At the PET-OMat-S (machine-learned potential) level, carbon dioxide (CO2) (P3121, no. 152) shows an energy difference ΔE with respect to the P41212 phase of 97.71 meV atom⁻¹. At the MACE-MPA-0 (machine-learned potential) level, fluorite-type silica shows an energy difference ΔE with respect to the P41212 phase of 1159 meV atom⁻¹. According to DFT-LDA, SnF2 (P42/mnm) has an energy difference ΔE with respect to the P41212 phase of 112.9 meV atom⁻¹.